r²SCAN gives the N-C pair (N_O–C_O) in beta-Ga2O3 (charge +1, at a 3-fold site of O, C1 symmetry, local vibrational mode: the highest of 2, mainly a stretch of N-C) (remark: its lab check passed, but had no case like this) a ν_harm(¹⁵N) − ν_harm(¹⁴N) for isotopic substitution of the defect N of -21.8 cm-1 and a harmonic vibrational frequency shift on substituting ¹³C for the defect's ¹²C of -31.6 cm-1.

r²SCAN predicts that Ge on La's site next to interstitial H in hexagonal La2O3 (P-3m1) (charge +2, C1 symmetry, local vibrational mode: the highest of 3 found about its light atoms, mainly a stretch of O-H) (remark: rough, as the stretch pulls hard on its neighbours) has a harmonic frequency shift on replacing the defect's hydrogen with deuterium of -964.9 cm-1, a harmonic H/D frequency ratio with the defect's H replaced by D of 1.374 and a harmonic isotopic shift on replacing ¹⁶O with ¹⁸O at a site 0.97 Å from the defect's H of -11.5 cm-1.

r²SCAN gives the C-C pair (C_Si–C_Si) in zinc-blende SiC (3C polytype, charge +1, Cs symmetry, local vibrational mode: the 4th highest of 5, in a phonon gap) (remark: its lab check passed, but had no case like this) a ¹²C→¹³C isotope shift of the harmonic frequency with both defect C atoms substituted of -3.9 cm-1.

r²SCAN predicts that the O-Hf pair (O_i–Hf_Y) in cubic Y2O3 (Ia-3, no. 206) (charge -2, C1 symmetry, local vibrational mode: the 2nd highest of 3) (remark: its lab check passed, but had no case like this; may lie within the host's longitudinal optical band) has a harmonic wavenumber shift Δν on substituting ¹⁸O for ¹⁶O at the defect's oxygen site of -4.7 cm-1 and a harmonic mode shift Δν upon ¹⁸O labeling of one ¹⁶O site 2.50 Å away from the defect O of -7.8 cm-1.

r²SCAN gives the Sn-N pair (Sn_Ge–N_Ge) in Ge-I (at the measured lattice, charge +1, C3v symmetry, local vibrational mode: the highest of 2) a ν_harm(¹⁵N) − ν_harm(¹⁴N) for isotopic substitution of the defect N of -13.0 cm-1.

r²SCAN gives the O-Si pair (O_i–Si_Hf) in o-HfO2 (Pca21, no. 29) (charge -2, at a 3-fold site of O, C1 symmetry, local vibrational mode: the highest of 3 found about its light atoms, mainly a stretch of Si-O) (remark: its lab check passed, but had no case like this) a change in harmonic wavenumber when the defect's silicon-28 atom is replaced by silicon-30 of -5.9 cm-1 and a harmonic wavenumber shift Δν on substituting ¹⁸O for ¹⁶O at the defect's oxygen site of -19.6 cm-1.

r²SCAN predicts that O on P's site next to Si on In's site in zinc-blende InP (F-43m) (charge 0, Cs symmetry, local vibrational mode: the 5th highest of 8, mostly of atoms other than the defect's O and Si, in a phonon gap) (remark: its lab check passed, but had no case like this) has a harmonic wavenumber shift Δν on substituting ¹⁸O for ¹⁶O at the defect's oxygen site of -0.8 cm-1 and a change in harmonic wavenumber when the defect's silicon-28 atom is replaced by silicon-30 of -0.3 cm-1.

r²SCAN predicts that the N-N pair (N_O–N_O) in rhombohedral perovskite LaAlO3 (charge +1, C1 symmetry, local vibrational mode: the only one found about its light atoms, mainly a stretch of N-N) (remark: its lab check passed, but had no case like this) has a harmonic wavenumber shift Δν for double ¹⁵N-for-¹⁴N substitution of the defect's two nitrogen atoms of -33.8 cm-1.

r²SCAN gives the Si-In pair (Si_Ga–In_Ga) in hexagonal GaN (charge +1, C1 symmetry, local vibrational mode: the 4th highest of 7, mainly a stretch of N-Si) (remark: may lie within the host's longitudinal optical band) a change in harmonic wavenumber when the defect's silicon-28 atom is replaced by silicon-30 of -4.2 cm-1 and a Δω_harm (¹⁴N → ¹⁵N at an N site 1.79 Å from the defect Si) of -12.7 cm-1.

r²SCAN gives the Si-F pair (Si_Ge–F_O) in α-quartz GeO2 (charge +1, C1 symmetry, local vibrational mode: the 4th highest of 9, in a phonon gap) (remark: its lab check passed, but had no case like this) a change in harmonic wavenumber when the defect's silicon-28 atom is replaced by silicon-30 of -7.5 cm-1 and a harmonic isotopic shift on replacing ¹⁶O with ¹⁸O at a site 1.62 Å from the defect's Si of -12.2 cm-1.

r²SCAN predicts that the Si-C pair (Si_Zr–C_O) in monoclinic ZrO2 (P21/c, no. 14) (charge +3, at a 3-fold site of O, C1 symmetry, local vibrational mode: the highest of 3, mainly a stretch of O-C) (remark: its lab check passed, but had no case like this) has a harmonic vibrational frequency shift on substituting ¹³C for the defect's ¹²C of -30.9 cm-1, a change in harmonic wavenumber when the defect's silicon-28 atom is replaced by silicon-30 of -0.8 cm-1 and a harmonic isotopic shift on replacing ¹⁶O with ¹⁸O at a site 1.33 Å from the defect's C of -21.9 cm-1.